Computed values

Within r2SCAN, tetragonal Cr2MnB2 [#127] is found to have a Bader partial charge averaged over Cr sites of 0.78 e, a Bader partial charge averaged over Mn sites of 0.38 e and a Bader partial charge averaged over B sites of -0.97 e. triclinic Ti6IrN [#2] was studied in r2SCAN, where its elastic constant C24 equals -18.9 GPa, its elastic constant C25 equals 12.4 GPa, its elastic constant C26 equals -5.5 GPa, its elastic constant C34 equals 6.5 GPa, its elastic constant C35 equals 11.0 GPa and its elastic constant C36 equals 12.2 GPa. Within r2SCAN, orthorhombic Cu2SnP [#59] is found to have an average volume per atom of 16 Å³/atom. monoclinic Ca2LaSbO6 [#7] was studied in r2SCAN, where its bandgap (r2SCAN, SOC not included) equals 4.68 eV. Within r2SCAN+U, monoclinic BaNp(PO4)2 [#15] is found to have a net magnetization of 0.0 Bohr magnetons per atom. Within r2SCAN, K2AgH3 [Cmce] is found to have an effective mass of electrons along the crystallographic c axis of 0.75 mₑ, a me*[100] of 0.89 mₑ and an electron mass parallel to the b-axis of 2.3 mₑ. Within r2SCAN, tetragonal TiNi2ZnAl4 [#139] is found to have a Bader partial charge averaged over Ti sites of 1.00 e, a Bader partial charge averaged over Ni sites of -2.27 e, a Bader partial charge averaged over Zn sites of -0.85 e and a Bader partial charge averaged over Al sites of 1.10 e. monoclinic Ba2PbNpO6 [#12] was studied in r2SCAN, where its density of states effective mass for electrons equals 2.7 mₑ, its Nc at 300 K equals 1.1e+20 cm⁻³, its separation between the lowest conduction band and the next one of the same spin equals 0.07 eV, its hole effective mass mh* equals 4.0 mₑ, its hole DOS effective mass equals 4.6 mₑ and its 300 K effective density of valence-band states NV equals 2.5e+20 cm⁻³. Within r2SCAN, rhombohedral Zn7In6 [#166] is found to have a bare plasma frequency ωpl of 6.24 eV, a √⟨v_F²⟩ of 10.1 ×10⁵ m/s, a figure of merit ρ0λ of 13.7 ×10⁻¹⁶ Ω m², a smallest principal plasma frequency of 6.13 eV, a largest principal value of ωp of 6.47 eV and a product of resistivity and electron mean free path along the most favourable axis of 12.8 ×10⁻¹⁶ Ω m². Within r2SCAN+rVV10 shifted to the HSE06 gap, tetragonal K2TeBr6 is found to have a long-wavelength limit of the optical refractive index n∞ of 2.21, an optical dielectric constant of 4.88, a n(589 nm) of 2.42, a birefringence Δn at long wavelengths of 0.020, a birefringence at a wavelength of 589 nm of 0.027 and an Abbe's number of 6.1. orthorhombic Na2YMoO4(PO4) [#73] was studied in r2SCAN, where its me*[100] equals 2.6 mₑ, its effective mass of electrons along the crystallographic c axis equals 4.2 mₑ and its electron mass parallel to the b-axis equals 46 mₑ. orthorhombic BiSeBr [#62] was studied in r2SCAN+rVV10, where its G equals 8.8 GPa, its modulus of elasticity in tension equals 23.3 GPa, its Poisson's coefficient ν equals 0.33, its density equals 6.84 g/cm^3, its B equals 20.8 GPa and its universal anisotropy index (5G_V/GR + KV/KR − 6) equals 3.2. As measured, BiSeBr (Pnma) has a density of 6.94 g/cm³ (298 K, X-ray). trigonal NaLaCdBr6 [#163] was studied in r2SCAN+rVV10, where its calculated E_gap equals 3.9 eV. hexagonal Zr6MnAl2 [#189] was studied in r2SCAN, where its ρλ along the worst axis equals 29.7 ×10⁻¹⁶ Ω m². Within r2SCAN+rVV10, tetragonal Tl2CdSe4 [#82] is found to have an ab-plane effective electron mass of 0.076 mₑ and an effective mass of electrons along the crystallographic c axis of 0.12 mₑ. Within r2SCAN, triclinic BaAg2SiSeS3 [#1] is found to have a Pugh's ductility index (B/G) of 2.35, a longitudinal sound velocity vL of 3.71 km/s, a shear-wave speed cs of 1.93 km/s, an average elastic wave velocity vm of 2.16 km/s, a Debye temperature θD of 223 K and a minimum phonon thermal conductivity of 0.51 W/(m K). hexagonal GdHPo [#187] was studied in r2SCAN, where its Gd-projected spin moment magnitude from a calculation with spin-orbit coupling equals 6.89 μ_B. Within r2SCAN, VRu3 [Pmm2] is found to have a Bader partial charge averaged over V sites of 1.08 e and a Bader partial charge averaged over Ru sites of -0.36 e. Within r2SCAN+rVV10, trigonal Ga2HfCl6 [#162] is found to have a Bader partial charge averaged over Ga sites of 0.78 e, a Bader partial charge averaged over Hf sites of 2.46 e and a Bader partial charge averaged over Cl sites of -0.67 e. monoclinic AgCoCl4 [#13] was studied in r2SCAN+U+rVV10 shifted to the HSE06 gap, where its refractive index n along [010] at λ = 589 nm equals 1.86, its index of refraction at 589 nm for light polarized 46° from the c-axis equals 1.93 and its refractive index n at 28° from [100] (λ = 589 nm) equals 2.44. NaCaNbO4 [Cmcm] was studied in r2SCAN, where its calculated E_gap equals 4.7 eV. triclinic NiRhF4 [#2] was studied in r2SCAN+U, where its elastic constant C11 equals 121 GPa, its elastic constant C12 equals 75.7 GPa, its elastic constant C13 equals 95.6 GPa, its elastic constant C22 equals 153 GPa, its elastic constant C23 equals 92.3 GPa and its elastic constant C33 equals 163 GPa. monoclinic Ba2Sr3LaTe6 [#12] was studied in r2SCAN+rVV10, where its minimum lanthanum–tellurium bond distance d_min equals 3.30 angstrom, its minimum strontium–tellurium bond distance d_min equals 3.30 angstrom and its minimum barium–tellurium bond distance d_min equals 3.43 angstrom. monoclinic K2Y2NpSe6 [#12] was studied in r2SCAN+rVV10, where its calculated Eg^dir equals 1.48 eV and its calculated fundamental gap including spin–orbit effects equals 1.31 eV. tetragonal La2NiPd3Ga4 [#115] was studied in r2SCAN, where its bare plasma frequency ωpl equals 4.18 eV, its √⟨v_F²⟩ equals 4.56 ×10⁵ m/s, its figure of merit ρ0λ equals 13.7 ×10⁻¹⁶ Ω m², its smallest principal plasma frequency equals 2.75 eV, its largest principal value of ωp equals 4.74 eV and its product of resistivity and electron mean free path along the most favourable axis equals 10.6 ×10⁻¹⁶ Ω m². monoclinic BaMoF5 [#15] was studied in r2SCAN+U, where its density of states effective mass for electrons equals 4.3 mₑ, its Nc at 300 K equals 2.2e+20 cm⁻³, its separation between the lowest conduction band and the next one of the same spin equals 0.48 eV, its hole DOS effective mass equals 25 mₑ, its 300 K effective density of valence-band states NV equals 3.1e+21 cm⁻³ and its splitting between the top valence band and the next same-spin band equals 0.19 eV. Within r2SCAN, Sc3HfZr4 [Pmm2] is found to have a bare plasma frequency ωpl of 3.09 eV, a √⟨v_F²⟩ of 2.79 ×10⁵ m/s, a figure of merit ρ0λ of 15.4 ×10⁻¹⁶ Ω m², a smallest principal plasma frequency of 2.38 eV, a largest principal value of ωp of 3.82 eV and a product of resistivity and electron mean free path along the most favourable axis of 10.8 ×10⁻¹⁶ Ω m². orthorhombic Li2PaSe3 [#71] was studied in r2SCAN, where its energy above the convex hull equals 0.0 meV/atom, its E_coh per atom equals 4.41 eV/atom, its density equals 5.72 g/cm^3 and its ΔHf (incl. SOC) equals -1.559 eV/atom. Within r2SCAN, rhombohedral Pd12Au6Sn [#148] is found to have a density of electronic states at εF of 0.57 per eV per atom. Within r2SCAN, tetragonal Sr2CaAg3Sn4 [#115] is found to have a minimum silver–tin bond distance d_min of 2.73 angstrom, a minimum calcium–tin bond distance d_min of 3.07 angstrom and a minimum strontium–silver bond distance d_min of 3.47 angstrom. monoclinic C8H10K2N2Zn [#15] was studied in r2SCAN+rVV10, where its Vzz at the Zn nucleus equals 0.96 ×10²¹ V/m², its EFG asymmetry parameter η at the Zn site equals 0.95, its magnitude of CQ(Zn) equals 2.85 MHz, its highest Zn NQR frequency equals 0.759 MHz, its Vzz at the N nucleus equals -7.53 ×10²¹ V/m² and its EFG asymmetry parameter η at the N site equals 0.07. Within r2SCAN+U+rVV10, cubic Fr2AgMoCl6 [#225] is found to have a magnitude of CQ(Cl) of 27.3 MHz and a highest Cl NQR frequency of 13.6 MHz.